DFT results

gaseous Cr(CO)5(N2), name: pentacarbonyl(dinitrogen)chromium | ωB97X-D3(BJ) | ∠(C–Cr–N)_max: 180 degrees